r2SCAN predicts that the Σ9 (552)/(-1-12)[1-10] asymmetric tilt grain boundary in fcc Ir has a minimum Ir–Ir separation of 2.44 angstrom.